Simulation summary

yttrium fluoroselenide in P63/mmc, in the YSF lattice; HSE06 hybrid DFT; mean distance to the nearest neighbour 2.530 Å; mean distance from the Se site to its 4 nearest neighbours 2.746 Å
Ru2NiAl2 in I4mm, +2.4% axial strain along [001] at fixed cross-section; r2SCAN meta-GGA; mean distance to the nearest neighbour 2.555 Å; shortest distance from Ni to its first shell of neighbours 2.517 Å; longest distance from Ni to its first shell of neighbours 3.099 Å